Relaxed structures from a DFT study of Cd on Zn's site at the threading screw (c-type) dislocation in ZnO (P63mc)

They can include metastable forms and reference structures, such as a clean host or a free molecule. Learned potentials proposed many of the starting structures, and made any amorphous part.

The defect in the dipole's cell (CdO336Zn335), relaxed in r2SCAN:
672
Lattice="17.7143 -19.567 2.6031 20.9673 19.567 -2.603 0 0 10.4225" pbc="T T T"
O 27.65 12.126 -1.482
O 18.05 12.104 -1.395
O 16.467 14.868 -1.392
O 21.236 12.127 -1.259
O 24.447 12.131 -1.289
Zn 14.756 10.243 -1.069
O 19.62 14.959 -1.146
O 22.84 14.951 -1.091
Zn 16.395 7.482 -0.856
Zn 27.698 10.245 -0.905
Zn 16.379 12.987 -0.852
Zn 26.086 7.44 -0.773
Zn 18.005 10.237 -0.791
O 21.22 17.763 -0.818
Zn 19.613 7.439 -0.668
Zn 21.229 10.246 -0.673
Zn 24.465 10.248 -0.71
Zn 26.089 13.044 -0.695
Zn 17.991 4.655 -0.581
Zn 22.853 7.444 -0.641
Zn 22.845 13.045 -0.587
Zn 19.606 13.054 -0.641
Zn 24.489 4.642 -0.538
Zn 21.234 4.655 -0.481
Zn 17.961 15.84 -0.527
Zn 21.218 15.836 -0.389
Zn 19.623 1.882 -0.238
Zn 22.866 1.875 -0.232
O 35.624 1.867 -0.232
O 5.122 4.648 -0.104
Zn 1.867 0.9 0.11
Zn 5.109 0.89 0.106
O 32.316 1.884 0.077
O 8.3 4.77 0.09
Zn 14.592 -0.883 0.186
Zn 27.599 -0.861 0.203
Zn 8.31 0.847 0.198
Zn 37.295 0.892 0.163
O 9.766 2.126 0.179
Zn 33.966 0.87 0.303
O 34.037 4.662 0.251
O 9.99 7.452 0.419
Zn 16.344 -3.659 0.52
Zn 26.049 -3.671 0.529
Zn 6.723 3.664 0.507
O 11.454 -4.64 0.624
O 11.646 4.644 0.606
O 11.594 10.248 0.561
O 30.967 -4.657 0.674
O 30.816 4.66 0.721
Zn 30.811 -1.544 0.758
Zn 11.538 1.544 0.758
O 13.215 7.464 0.785
Zn 27.6 -6.592 0.934
Zn 13.129 -3.582 0.862
Zn 9.826 3.923 0.931
Zn 8.277 6.576 0.86
O 29.243 7.454 0.926
O 14.811 10.273 0.912
Zn 29.145 -3.944 0.967
Zn 32.492 3.6 0.969
O 8.279 -4.611 1.098
O 13.444 1.996 1.084
O 14.834 4.697 1.138
O 16.428 7.47 1.122
O 27.632 10.247 1.074
O 16.407 13.101 1.122
O 32.752 -1.977 1.205
O 9.957 -1.712 1.209
O 29.239 1.787 1.239
O 27.614 4.638 1.175
Zn 11.539 6.525 1.219
O 26.026 7.446 1.204
O 18.024 10.279 1.186
Zn 11.565 -6.493 1.25
Zn 30.866 -6.526 1.316
O 19.614 7.439 1.31
O 22.826 7.444 1.34
O 21.223 10.269 1.306
O 24.429 10.273 1.268
O 19.62 13.103 1.338
O 26.038 13.091 1.286
Zn 9.951 -9.318 1.391
O 5.098 -4.614 1.413
O 17.994 4.612 1.399
O 24.435 4.621 1.444
Zn 30.925 6.509 1.364
Zn 13.14 9.338 1.382
O 22.826 13.087 1.391
Zn 9.972 -3.688 1.516
O 21.213 4.62 1.499
Zn 29.305 9.319 1.548
Zn 14.738 12.14 1.542
O 17.992 15.922 1.451
Zn 8.349 -6.509 1.622
O 6.71 -1.811 1.588
O 26.03 1.823 1.618
Zn 29.313 3.744 1.595
O 21.214 15.893 1.588
Zn 32.481 -3.833 1.712
O 35.695 -1.774 1.749
O 16.352 1.771 1.663
O 19.587 1.809 1.743
O 22.822 1.814 1.75
Zn 13.148 3.829 1.658
Zn 27.691 6.528 1.719
Zn 14.756 6.588 1.654
Zn 16.367 9.351 1.703
O 3.494 -1.809 1.752
Zn 26.062 9.315 1.811
Zn 17.974 12.141 1.836
Zn 27.665 12.084 1.758
Zn 16.298 14.965 1.809
Zn 17.973 6.521 1.903
Zn 19.597 9.323 1.893
Zn 22.834 9.325 1.932
Zn 24.45 12.124 1.943
Zn 6.756 -3.741 2.013
Zn 16.336 3.724 1.995
Zn 21.215 6.525 2.01
Zn 24.454 6.524 1.956
Zn 21.207 12.126 1.972
O 17.918 -0.991 2.082
O 21.182 -0.977 2.068
O 24.422 -0.98 2.095
O 1.867 0.981 2.093
O 5.131 0.984 2.094
O 37.279 0.992 2.146
Zn 26.087 3.748 2.058
Zn 19.566 14.931 2.086
Zn 22.825 14.911 2.139
Zn 3.502 -3.735 2.183
O 14.558 -1.047 2.22
O 27.583 -0.997 2.194
O 8.356 1.014 2.199
Zn 19.584 3.736 2.176
Zn 22.834 3.737 2.19
Zn 8.259 -0.924 2.285
Zn 11.058 -0.637 2.266
Zn 30.41 0.763 2.255
Zn 27.586 0.938 2.311
Zn 14.633 0.96 2.287
O 33.931 1.033 2.323
O 19.581 -14.917 2.448
O 19.571 -3.753 2.361
O 22.821 -3.755 2.378
Zn 33.973 -0.986 2.419
Zn 21.19 17.692 2.403
O 16.315 -14.918 2.547
O 16.321 -3.752 2.499
O 26.068 -3.762 2.524
Zn 5.12 -0.957 2.451
Zn 1.879 -0.95 2.503
Zn 37.309 -0.949 2.518
Zn 17.959 0.949 2.453
Zn 21.203 0.952 2.482
Zn 24.441 0.958 2.459
O 6.75 3.755 2.498
O 17.959 -12.133 2.638
O 21.205 -12.124 2.605
O 19.584 -9.328 2.64
O 17.963 -6.529 2.609
O 21.199 -6.531 2.551
O 24.447 -6.543 2.648
O 30.652 -1.056 2.584
O 24.421 -12.087 2.724
O 22.815 -9.313 2.671
O 11.546 1.124 2.703
O 14.72 -12.112 2.829
O 16.352 -9.337 2.76
O 14.725 -6.569 2.818
Zn 19.556 -1.83 2.795
Zn 22.794 -1.832 2.811
Zn 3.496 1.826 2.815
O 8.349 6.567 2.836
O 26.067 -9.346 2.859
O 27.668 -6.578 2.911
O 29.261 -3.864 2.924
O 13.078 -3.794 2.85
Zn 16.288 -1.805 2.851
Zn 25.98 -1.835 2.94
Zn 6.717 1.825 2.921
Zn 35.657 1.8 2.94
O 9.951 3.851 2.883
Zn 17.966 -15.885 3.027
Zn 21.202 -15.89 3.002
O 13.104 -9.315 3.026
O 32.435 3.781 2.959
O 9.992 9.319 3.017
O 11.476 -12.107 3.139
Zn 17.97 -4.622 3.119
Zn 21.191 -4.628 3.057
Zn 24.413 -4.636 3.136
Zn 5.099 4.631 3.118
Zn 14.736 -15.906 3.206
Zn 19.591 -13.088 3.19
Zn 22.806 -13.088 3.235
Zn 19.591 -7.447 3.227
O 11.492 -6.505 3.23
Zn 29.018 -1.936 3.174
Zn 9.819 1.921 3.226
O 11.603 6.496 3.201
Zn 16.366 -13.09 3.299
Zn 17.99 -10.278 3.306
Zn 21.198 -10.267 3.266
Zn 22.8 -7.434 3.253
O 30.916 -6.514 3.298
Zn 14.774 -4.671 3.319
O 30.85 6.506 3.345
Zn 24.394 -10.239 3.387
O 9.884 -9.308 3.37
Zn 16.392 -7.459 3.353
Zn 25.999 -7.469 3.439
Zn 27.564 -4.69 3.44
Zn 13.192 -1.932 3.412
Zn 8.253 4.682 3.396
Zn 34.136 4.665 3.415
O 13.209 9.294 3.361
Zn 14.771 -10.256 3.495
O 9.766 -3.836 3.485
Zn 32.578 1.914 3.514
O 29.247 9.313 3.528
O 14.82 12.114 3.52
Zn 13.15 -13.068 3.552
Zn 27.639 -10.246 3.641
O 8.25 -6.545 3.602
O 13.144 3.588 3.626
O 29.15 3.804 3.574
O 14.791 6.46 3.628
Zn 9.927 7.449 3.638
Zn 13.168 -7.447 3.652
Zn 29.239 -7.442 3.748
O 32.471 -3.655 3.659
O 27.615 6.539 3.7
O 16.412 9.288 3.68
O 27.632 12.109 3.737
Zn 11.556 -10.257 3.805
Zn 11.545 -4.619 3.822
O 26.025 9.319 3.789
Zn 11.543 10.264 3.796
O 18.028 12.115 3.812
O 16.438 14.953 3.787
Zn 30.804 -4.65 3.915
Zn 11.477 4.643 3.86
Zn 30.914 4.622 3.926
O 18.004 6.465 3.881
O 24.428 6.476 3.937
O 19.623 9.291 3.87
O 22.831 9.303 3.912
O 24.441 12.141 3.921
Zn 9.951 -7.452 4.019
O 6.678 -3.648 4.003
O 11.345 -1.375 3.976
O 16.376 3.647 3.973
O 26.036 3.646 4.046
O 21.221 6.48 3.987
Zn 13.125 7.444 4.033
O 21.23 12.124 3.952
O 30.756 1.255 4.062
Zn 29.309 7.447 4.143
Zn 14.752 10.251 4.144
O 19.622 14.945 4.069
O 22.844 14.953 4.12
O 3.463 -3.675 4.162
O 19.597 3.676 4.154
O 22.818 3.673 4.169
O 8.177 -0.792 4.264
O 14.619 0.841 4.287
O 27.552 0.788 4.297
Zn 12.78 1.73 4.345
Zn 14.692 4.613 4.33
Zn 27.687 10.23 4.315
Zn 16.366 13.056 4.314
Zn 8.273 -4.761 4.381
Zn 9.556 -2.142 4.356
O 5.057 -0.878 4.43
O 33.995 -0.802 4.412
O 17.941 0.891 4.43
O 24.413 0.875 4.44
Zn 28.971 2.088 4.412
Zn 27.639 4.737 4.444
Zn 16.352 7.436 4.35
Zn 26.05 7.472 4.445
Zn 17.98 10.241 4.409
O 21.239 17.757 4.385
Cd 31.815 -1.593 4.482
O 1.848 -0.891 4.482
O 37.287 -0.885 4.493
O 21.192 0.892 4.461
Zn 19.588 7.438 4.538
Zn 21.214 10.243 4.538
Zn 24.448 10.261 4.503
Zn 26.083 13.054 4.517
Zn 5.1 -4.653 4.639
Zn 17.943 4.64 4.632
Zn 22.832 7.448 4.573
Zn 19.597 13.04 4.569
Zn 22.837 13.048 4.625
Zn 24.449 4.649 4.672
Zn 21.204 4.655 4.729
Zn 17.971 15.825 4.683
O 16.352 -1.873 4.839
O 19.597 -1.874 4.776
O 22.861 -1.879 4.792
O 3.522 1.873 4.797
Zn 16.247 1.858 4.794
Zn 21.221 15.832 4.815
Zn 6.674 -1.872 4.911
O 26.161 -1.873 4.922
Zn 35.592 -1.852 4.88
O 6.817 1.862 4.905
Zn 26.031 1.863 4.93
O 35.704 1.895 4.929
O 17.96 -15.811 5.007
O 21.213 -15.817 4.982
O 21.221 -4.65 5.037
Zn 3.466 -1.881 4.989
Zn 19.559 1.876 4.965
Zn 22.81 1.875 4.986
O 24.489 -4.652 5.12
O 17.966 -4.647 5.099
O 29.5 -1.911 5.123
O 5.152 4.641 5.1
O 14.708 -15.818 5.184
O 19.596 -13.037 5.168
O 22.834 -13.031 5.216
O 21.217 -10.237 5.245
O 19.596 -7.443 5.206
O 22.843 -7.433 5.232
O 10.144 1.883 5.156
O 16.346 -13.037 5.278
O 17.984 -10.257 5.283
O 16.381 -7.482 5.33
O 14.79 -4.768 5.299
Zn 17.981 -0.887 5.304
Zn 21.224 -0.9 5.298
Zn 24.485 -0.898 5.329
Zn 1.892 0.899 5.321
Zn 5.15 0.892 5.322
Zn 17.958 -17.736 5.441
O 24.451 -10.226 5.363
O 26.088 -7.454 5.415
O 27.746 -4.661 5.411
O 13.325 -2.12 5.386
Zn 27.84 -0.9 5.417
Zn 14.782 -0.842 5.403
Zn 8.492 0.886 5.404
Zn 37.334 0.891 5.366
O 8.408 4.65 5.366
O 34.141 4.786 5.395
O 13.111 -13 5.527
O 14.732 -10.23 5.473
Zn 34.147 0.856 5.523
O 32.676 2.139 5.494
O 13.101 -7.452 5.635
Zn 19.601 -3.676 5.595
Zn 22.839 -3.685 5.606
O 10.004 7.442 5.617
Zn 19.592 -14.941 5.679
O 29.343 -7.451 5.728
Zn 16.367 -3.66 5.711
Zn 6.744 3.661 5.738
Zn 16.364 -14.946 5.784
Zn 21.203 -12.118 5.837
O 11.495 -10.252 5.787
Zn 17.996 -6.478 5.836
Zn 21.211 -6.479 5.786
O 11.446 -4.639 5.82
Zn 26.075 -3.673 5.765
O 11.635 4.642 5.832
O 11.598 10.242 5.775
Zn 17.993 -12.137 5.871
Zn 19.601 -9.3 5.872
Zn 22.809 -9.286 5.909
Zn 24.44 -6.478 5.885
O 30.996 -4.627 5.905
O 30.801 4.653 5.922
Zn 14.784 -12.112 6.049
Zn 24.398 -12.097 5.971
Zn 16.403 -9.331 5.994
O 9.878 -7.456 6.002
Zn 11.553 -1.536 5.968
O 13.203 7.441 6.009
Zn 26.038 -9.308 6.091
Zn 14.813 -6.573 6.07
Zn 27.663 -6.498 6.131
Zn 13.266 -3.916 6.139
Zn 29.298 -3.608 6.109
Zn 30.927 1.57 6.089
Zn 9.959 3.587 6.074
Zn 8.333 6.493 6.054
O 29.233 7.477 6.125
O 14.811 10.249 6.122
Zn 32.627 3.936 6.249
Zn 13.166 -9.322 6.255
O 9.648 -1.989 6.298
O 14.813 4.613 6.303
O 16.412 7.437 6.326
O 27.647 10.289 6.294
O 16.458 13.004 6.293
Zn 11.563 -12.127 6.382
Zn 11.554 -6.518 6.433
O 8.259 -4.689 6.356
O 13.136 1.717 6.414
O 29.02 1.984 6.364
O 27.606 4.697 6.421
O 26.02 7.475 6.423
O 18.034 10.232 6.386
Zn 30.863 -6.48 6.549
Zn 11.525 6.497 6.456
O 19.622 7.425 6.518
O 21.232 10.262 6.517
O 24.434 10.285 6.481
O 26.056 13.108 6.496
Zn 9.954 -9.328 6.599
O 5.098 -4.604 6.619
O 17.996 4.614 6.615
Zn 30.907 6.53 6.552
O 22.833 7.441 6.552
Zn 13.141 9.317 6.591
O 19.636 13.085 6.55
O 22.841 13.089 6.603
O 32.542 -1.691 6.676
Zn 13.119 3.694 6.722
O 21.225 4.613 6.71
O 24.446 4.611 6.652
Zn 14.755 12.118 6.735
O 18.041 15.918 6.674
Zn 32.475 -3.681 6.837
O 16.383 1.813 6.791
Zn 14.743 6.511 6.827
Zn 29.311 9.34 6.761
O 21.248 15.893 6.795
Zn 8.338 -6.58 6.872
Zn 9.945 -3.821 6.873
O 6.739 -1.765 6.884
O 35.755 -1.811 6.877
O 19.601 1.81 6.947
O 26.083 1.767 6.905
Zn 29.286 3.829 6.945
Zn 16.366 9.319 6.902
O 3.504 -1.804 6.97
O 22.844 1.803 6.967
Zn 27.685 6.584 6.959
Zn 26.075 9.348 7.027
Zn 18.016 12.077 7.05
Zn 17.974 6.523 7.111
Zn 19.613 9.303 7.104
Zn 22.846 9.322 7.143
Zn 16.459 14.791 7.061
Zn 6.756 -3.718 7.214
Zn 16.336 3.744 7.216
Zn 21.223 6.518 7.22
Zn 24.462 6.518 7.167
Zn 21.231 12.117 7.184
Zn 24.472 12.136 7.154
O 17.961 -0.981 7.292
O 21.226 -0.98 7.28
O 24.499 -0.997 7.309
O 1.89 0.982 7.304
O 5.163 0.995 7.306
Zn 26.096 3.719 7.257
Zn 19.62 14.91 7.297
O 17.976 -17.687 7.422
Zn 3.505 -3.731 7.399
O 27.867 -1.064 7.438
O 14.738 -1.008 7.403
O 37.311 0.988 7.356
O 8.526 1.051 7.438
Zn 19.592 3.736 7.381
Zn 22.845 3.729 7.405
Zn 22.86 14.913 7.351
Zn 8.46 -0.956 7.506
Zn 12.028 0.65 7.472
Zn 14.83 0.93 7.488
Zn 27.79 0.942 7.531
O 34.085 1.026 7.523
O 22.849 -3.76 7.586
O 19.596 -3.748 7.575
Zn 34.226 -0.92 7.612
Zn 17.973 0.961 7.649
Zn 21.261 17.686 7.623
O 19.603 -14.917 7.659
O 26.102 -3.767 7.741
O 16.343 -3.75 7.702
Zn 37.341 -0.954 7.715
Zn 1.889 -0.949 7.716
Zn 5.131 -0.944 7.676
Zn 31.458 -0.554 7.667
Zn 24.466 0.942 7.684
Zn 21.216 0.951 7.692
O 6.765 3.753 7.717
O 16.349 -14.905 7.764
O 17.98 -12.126 7.85
O 21.225 -12.129 7.817
O 17.978 -6.528 7.816
O 21.215 -6.534 7.764
O 24.463 -12.13 7.945
O 19.598 -9.328 7.851
O 22.835 -9.327 7.886
O 24.46 -6.538 7.863
O 11.548 -1.114 7.911
O 14.76 -12.065 8.028
O 16.371 -9.321 7.971
O 14.747 -6.558 8.047
Zn 19.597 -1.824 8.009
Zn 22.85 -1.836 8.013
Zn 3.522 1.831 8.022
O 8.361 6.569 8.029
O 26.076 -9.35 8.066
O 27.693 -6.584 8.103
O 13.142 -3.843 8.091
O 29.343 -3.823 8.093
Zn 16.375 -1.819 8.124
Zn 26.125 -1.82 8.078
O 30.896 1.178 8.054
Zn 6.796 1.807 8.07
O 10.011 3.798 8.063
Zn 17.988 -15.885 8.239
Zn 21.224 -15.89 8.211
O 13.108 -9.304 8.235
Zn 35.74 1.835 8.208
O 32.497 3.867 8.2
O 9.982 9.309 8.227
Zn 17.995 -4.624 8.319
Zn 21.217 -4.629 8.268
Zn 5.113 4.619 8.339
Zn 14.759 -15.89 8.398
Zn 19.607 -13.087 8.402
Zn 22.823 -13.096 8.45
O 11.484 -12.095 8.365
Zn 19.605 -7.446 8.438
O 11.491 -6.486 8.416
Zn 24.445 -4.628 8.361
Zn 13.274 -1.913 8.43
O 11.6 6.505 8.437
Zn 16.382 -13.077 8.506
Zn 18.003 -10.274 8.52
Zn 21.211 -10.27 8.478
Zn 22.818 -7.442 8.463
O 30.928 -6.514 8.529
Zn 8.313 4.671 8.533
O 30.846 6.508 8.533
Zn 24.418 -10.269 8.59
O 9.887 -9.281 8.58
Zn 16.415 -7.454 8.579
Zn 26.022 -7.466 8.635
Zn 14.84 -4.673 8.605
Zn 27.643 -4.681 8.584
Zn 29.218 -1.959 8.642
Zn 9.893 1.936 8.626
Zn 32.648 1.951 8.574
O 13.209 9.304 8.571
Zn 14.787 -10.222 8.711
O 13.324 3.839 8.691
Zn 34.203 4.691 8.705
O 29.251 9.305 8.739
O 14.832 12.103 8.718
Zn 13.202 -12.981 8.78
Zn 27.644 -10.26 8.848
O 8.303 -6.451 8.846
O 32.664 -3.853 8.805
O 9.95 -3.578 8.842
O 14.843 6.547 8.807
Zn 13.169 -7.434 8.853
O 29.286 3.618 8.912
O 27.656 6.474 8.934
Zn 9.922 7.443 8.859
O 16.433 9.319 8.883
Zn 11.556 -10.236 9.019
Zn 29.25 -7.445 8.962
Zn 11.545 4.621 9.031
O 26.045 9.301 9.004
Zn 11.535 10.245 9.004
Zn 11.617 -4.632 9.074
Zn 30.876 -4.624 9.101
O 18.024 6.477 9.093
O 24.446 6.47 9.146
O 19.64 9.288 9.083
O 22.842 9.3 9.122
O 6.719 -3.641 9.192
O 11.743 1.381 9.185
O 26.064 3.649 9.235
O 16.414 3.65 9.206
Zn 30.964 4.65 9.172
O 21.239 6.479 9.198
Zn 13.141 7.451 9.225
Zn 9.97 -7.43 9.252
O 31.061 -1.432 9.266
O 3.499 -3.673 9.378
O 19.629 3.676 9.361
O 22.847 3.675 9.382
Zn 29.321 7.443 9.372
Zn 8.404 -4.603 9.548
O 8.478 -0.836 9.505
O 14.91 0.795 9.469
O 27.79 0.829 9.528
Zn 6.742 -7.424 9.568
Zn 10.32 -1.721 9.562
O 34.251 -0.802 9.587
O 18.031 0.881 9.629
Zn 29.597 1.758 9.612
Zn 13.533 2.145 9.563
Zn 27.732 4.625 9.623
Zn 14.819 4.763 9.586
Zn 32.884 -2.164 9.687
O 1.906 -0.891 9.694
O 5.154 -0.887 9.653
O 37.375 -0.877 9.694
O 21.241 0.893 9.67
O 24.484 0.886 9.661
Zn 5.152 -4.635 9.853
Zn 6.849 -1.852 10.014
O 19.557 -1.873 9.99
O 22.809 -1.883 9.993
O 3.493 1.875 10.004
Zn 26.169 1.855 10.046
O 16.266 -1.86 10.108
O 26.032 -1.894 10.06
O 6.739 1.877 10.059
Zn 16.415 1.874 10.113
O 17.973 -15.811 10.22
O 21.223 -15.813 10.191
O 21.195 -4.651 10.248
Zn 3.538 -1.874 10.192
Zn 35.771 -1.88 10.201
O 24.449 -4.66 10.34
O 17.933 -4.641 10.302
O 14.725 -15.802 10.387
O 19.592 -13.032 10.38
O 22.829 -13.043 10.427
O 19.575 -7.438 10.417
O 22.821 -7.441 10.441
O 12.939 -1.88 10.361
O 16.349 -13.023 10.487
O 17.967 -10.238 10.498
O 21.204 -10.24 10.456
Zn 17.933 -0.889 10.52
Zn 21.187 -0.899 10.507
Zn 24.417 -0.894 10.53
O 24.431 -10.248 10.566
O 26.037 -7.506 10.613
O 16.338 -7.436 10.555
O 27.614 -4.801 10.561
O 14.678 -4.647 10.574
O 29.015 -2.172 10.597
Zn 17.986 -17.735 10.655
O 14.728 -10.216 10.688
O 13.13 -12.992 10.755
O 13.084 -7.441 10.832
Zn 19.577 -3.677 10.804
Zn 22.812 -3.683 10.818
Zn 19.605 -14.936 10.89
O 29.32 -7.468 10.946
Zn 16.385 -14.93 10.987
Zn 21.206 -12.121 11.048
O 11.493 -10.243 10.996
Zn 21.196 -6.48 10.995
Zn 17.994 -12.121 11.082
Zn 19.594 -9.296 11.084
Zn 22.803 -9.293 11.115
Zn 17.98 -6.469 11.054
Zn 24.421 -6.488 11.087
Zn 24.403 -12.12 11.168
Zn 16.389 -9.294 11.207
O 9.887 -7.442 11.228
Zn 14.799 -12.092 11.276
Zn 26.014 -9.346 11.302
Zn 14.756 -6.489 11.266
Zn 13.161 -9.302 11.468
Zn 11.56 -12.12 11.582
O 17.946 -17.689 12.637
